First-principles data

AlN, beryllium–beryllium complex (BeAl–BeAl), charge -1, spin 1/2, about Cs symmetry, nucleus: N with 1 Be at 1.84 Å and 3 Al at 1.86 Å, 2.75 Å from the atom with the most spin | DD-PBE0 on HSE06 geometries | ¹⁴N isotropic hyperfine coupling constant: 10.2 MHz | axial part b of the ¹⁴N hyperfine interaction (A∥ = a$_{iso}$ + 2b): 3.69 MHz | C$_{Q}$(¹⁴N): 0.45 MHz | site spin magnetisation (Voronoi-cell integration): 0.068 electrons